Simulation summary

| Formula | Space group | System | Theory | Remark | Result |
|---|---|---|---|---|---|
| Cr2Te3 | R-3 | (11-20) surface, 10.2 Å film | DFT-PBEsol | - | density of states within about 0.2 eV of the Fermi level 0.485 states/eV per atom; spin polarisation near the Fermi level 92.64 %; largest spin moment on one atom 3.074 μB |
| B32 LiZn | - | (111) surface, slab thickness = 7.1 Å | DFT-PBE | doubtful | density of states within about 0.2 eV of the Fermi level 0.326 states/eV per atom |
| CoFe | Cmme | (110) surface, slab thickness = 9.1 Å | DFT-PBEsol | - | density of states within about 0.2 eV of the Fermi level 1.030 states/eV per atom; spin polarisation near the Fermi level -44.92 %; largest spin moment on one atom 2.714 μB |
| fluorite-type PtAl2 | Fm-3m | (110) surface, 12.6 Å film | rSCAN | - | density of states within about 0.2 eV of the Fermi level 0.407 states/eV per atom |
| PdCuSn2 | Pnnm | (010) surface, slab thickness = 7.0 Å | DFT-PBE | doubtful | density of states within about 0.2 eV of the Fermi level 0.444 states/eV per atom |
| RuNi2Al3 | Cmmm | (100) surface, 4.0 Å film | DFT-PBEsol | - | density of states within about 0.2 eV of the Fermi level 0.737 states/eV per atom |
| L10 PdAu | P4/mmm | (110) surface, slab thickness = 6.0 Å | PBE+SOC | - | density of states within about 0.2 eV of the Fermi level 1.113 states/eV per atom |
| PbGe | F-43m | (110) surface, slab thickness = 6.8 Å | DFT-PBE | - | density of states within about 0.2 eV of the Fermi level 0.423 states/eV per atom |
| PtSb2 | P-3m1 | (10-10) surface, slab thickness = 6.9 Å | DFT-r2SCAN | - | density of states within about 0.2 eV of the Fermi level 0.617 states/eV per atom |
| ZrWC2 | - | slab model of the (11-20) surface, ~9 Å thick, indexed on the ordered crystal's axes, outermost W replaced by Ta | DFT-r2SCAN | - | density of states within about 0.2 eV of the Fermi level 0.456 states/eV per atom |
| MnFe2Ni3 | P2/m | (001) surface, slab thickness = 6.1 Å | DFT (LDA) | - | density of states within about 0.2 eV of the Fermi level 1.053 states/eV per atom; spin polarisation near the Fermi level -45.38 %; largest spin moment on one atom 3.196 μB |
| HfZr2CN2 | Immm | (001) surface, slab thickness = 14.7 Å | vdW-DF-cx | - | density of states within about 0.2 eV of the Fermi level 0.317 states/eV per atom |
| CuNi | P4/mmm | (110) surface, 7.0 Å film | WC | - | density of states within about 0.2 eV of the Fermi level 1.127 states/eV per atom; spin polarisation near the Fermi level -62.62 %; largest spin moment on one atom 0.718 μB |
| Mg3Cu5 | Amm2 | (010) surface, 12.0 Å film | DFT-PBE | doubtful: the k-mesh, or the interpolation on it, may be too coarse | density of states within about 0.2 eV of the Fermi level 0.376 states/eV per atom |
| ZrCoNiSi2 | I-4m2 | (100) surface, slab thickness = 7.4 Å | DFT (LDA) | - | density of states within about 0.2 eV of the Fermi level 0.837 states/eV per atom; largest spin moment on one atom 0.000 μB |
| PdNi | R-3m | (11-20) surface, 8.0 Å film | DFT-PBEsol | - | density of states within about 0.2 eV of the Fermi level 1.653 states/eV per atom; spin polarisation near the Fermi level -78.36 %; largest spin moment on one atom 0.907 μB |
| LaOs2Si2 | I4/mmm | (100) surface, slab thickness = 4.2 Å | DFT-r2SCAN | - | density of states within about 0.2 eV of the Fermi level 1.023 states/eV per atom |
| PdCoO2 delafossite | - | - | DFT-r2SCAN | doubtful | density of states within about 0.2 eV of the Fermi level 0.115 states/eV per atom |
| K2HgAs | P63/mmc | (10-10) surface, slab thickness = 4.5 Å | DFT-PBEsol | - | density of states within about 0.2 eV of the Fermi level 0.423 states/eV per atom |
| PdNi3Si4 | P21/m | (010) surface, slab thickness = 8.5 Å | DFT-PBE | - | density of states within about 0.2 eV of the Fermi level 0.390 states/eV per atom |
| rutile VO2 | P42/mnm | (001) surface, slab thickness = 5.7 Å | DFT-PBE | - | density of states within about 0.2 eV of the Fermi level 0.494 states/eV per atom; spin polarisation near the Fermi level 99.20 %; largest spin moment on one atom 1.120 μB |
| In2PSb | R-3m | (11-20) surface, slab thickness = 8.0 Å | DFT-PBE | - | density of states within about 0.2 eV of the Fermi level 0.421 states/eV per atom |
| HfCo2Si | P4/mmm | - | DFT-PBE | - | density of states within about 0.2 eV of the Fermi level 0.709 states/eV per atom; mean Fermi velocity 2.903 10⁵ m/s |
| Zr2TaC2N | I4/mmm | - | DFT-PBEsol | - | density of states within about 0.2 eV of the Fermi level 0.284 states/eV per atom |